GW (G₀W₀@PBE) predicts that HfSnS4 (P-3m1) has a computed lowest direct band-gap energy E_dir of 2.511 eV.